Within HSE06, the Li<sub>In</sub> defect in cubic Al<sub>3</sub>InP<sub>4</sub> (P-43m, no. 215) (an ordered alloy) is found to have a distance from the Li atom to its nearest neighbour, P (charge 0) of 2.38 Å, a displacement of the Li atom from the lattice site (charge 0) of 0.03 Å, a distance from the Li atom to its nearest neighbour, P (charge -1) of 2.37 Å, a displacement of the Li atom from the lattice site (charge -1) of 0.05 Å, a distance from the Li atom to its nearest neighbour, P (charge -2) of 2.40 Å and a displacement of the Li atom from the lattice site (charge -2) of 0.00 Å.